formula; symmetry; theory; remark; energy of mixing ΔE_mix (reference states: AuIn2 and AuPd2, both in space group Fm-3m) [meV per atom]
Au4In7Pd intermetallic; No. 215; HSE06; doubtful: the cell and its end members may not have kept one structure; -55.66